First-principles data

rhombohedral Ba<sub>2</sub>SrPd<sub>9</sub> (space group R-3m, no. 166) by r2SCAN -> electronic DOS at the Fermi energy 0.79 per eV per atom
hexagonal CaPt<sub>3</sub>Ge<sub>2</sub> (space group P6/mmm, no. 191) by r2SCAN -> electronic DOS at the Fermi energy 0.61 per eV per atom
orthorhombic Ti<sub>5</sub>Co<sub>6</sub>Pd (space group Cmmm, no. 65) by r2SCAN -> electronic DOS at the Fermi energy 0.52 per eV per atom
tetragonal Ca<sub>3</sub>AgIn<sub>12</sub> (space group P4/mmm, no. 123) by r2SCAN -> electronic DOS at the Fermi energy 0.43 per eV per atom